Calculated properties

1. AlB2-type YSi$_{2}$(11-20) on a rhombohedral Pt$_{2}$Te$_{3}$(0001) substrate: r²SCAN+rVV10 separation work 0.76 J/m2, shortest interfacial contact distance 3.07 Å, ΔΦ (YSi$_{2}$ relative to Pt$_{2}$Te$_{3}$) -0.89 eV
2. tetragonal AlInP$_{2}$(100) [zincblende (110)] with a trigonal SiO$_{2}$(01-11) overlayer: r²SCAN+rVV10 with HSE06 band edges band offset VBM(SiO$_{2}$) − VBM(AlInP$_{2}$) -3.16 eV, band offset CBM(SiO$_{2}$) − CBM(AlInP$_{2}$) 2.52 eV
3. R-3m KLuS2(10-14) on P-4m2 Ga2AsP(100) [zincblende (110)]: r²SCAN+rVV10 separation work 0.69 J/m2, shortest interfacial contact distance 2.40 Å, interface dipole potential -1.34 eV
4. crystalline Pt$_{3}$Ni deposited on a-ZrO$_{2}$, with 4.5 O/nm² at the interface: r²SCAN with HSE06 band edges (remark: a learned potential made the glass; doubtful) hole barrier height 2.155 eV
5. cubic YPd$_{3}$(111) on a SiO$_{2}$(101) [I-42d] substrate: r²SCAN+rVV10 (remark: this method failed a lab check: work of separation) separation work 1.24 J/m2
6. substitutional Co on the Ti site at the C49-TiSi$_{2}$(010)/Si$_{0.5}$Ge$_{0.5}$(001) interface, 1.62×10¹⁴ per cm²: r2SCAN (remark: another sort of site lies lower; an idealized interface; this method failed its lab check) n-type Schottky barrier height 0.36 eV, hole Schottky barrier height 0.23 eV
7. Mg(0001)/CoSi(001): r²SCAN+rVV10 ideal work of separation (W$_{sep}$) 2.20 J/m2, adhesion work (no more than twice the surface energy of the metal) 1.33 J/m2, contact angle (CA) 0 deg, interface spacing 2.02 Å
8. hexagonal Zn(0001) on an orthorhombic Cs$_{2}$P$_{3}$(111) substrate: r²SCAN+rVV10 (remark: this method failed a lab check: work of separation) separation work 0.49 J/m2
9. ReO$_{3}$/SiGe(001) Schottky contact: r²SCAN with HSE06 band edges (remark: this method failed its lab check) electron barrier height 0.94 eV, hole barrier height 0.09 eV
10. NiRe deposited on a-HfSiO$_{4}$: r²SCAN with HSE06 band edges (remark: a learned potential made the glass; doubtful) hole barrier height 4.302 eV
11. MoSeS/PtSTe bilayer: r²SCAN+rVV10 E$_{b}$ 16.42 meV/Å², interlayer separation 3.59 Å, interface dipole energy 0.197 eV
12. interface of ZnTe$_{0.75}$S$_{0.25}$ with Hg$_{0.625}$Cd$_{0.375}$S$_{0.75}$Se$_{0.25}$ (substrate: InP(001)): HSE06 with spin–orbit coupling band offset CBM(Hg$_{0.625}$Cd$_{0.375}$S$_{0.75}$Se$_{0.25}$) − CBM(ZnS$_{0.25}$Te$_{0.75}$) -1.672 eV, band offset VBM(ZnS$_{0.25}$Te$_{0.75}$) − VBM(Hg$_{0.625}$Cd$_{0.375}$S$_{0.75}$Se$_{0.25}$) 0.593 eV, theoretical band gap of ZnTe0.75S0.25 1.821 eV, theoretical band gap of Hg$_{0.625}$Cd$_{0.375}$S$_{0.75}$Se$_{0.25}$ 0.742 eV